Simulation summary

Pb4CdS5 (I4) was studied in WC (remark: doubtful: it includes the strain energy of another functional's geometry), where its energy of formation equals -0.54 eV/atom.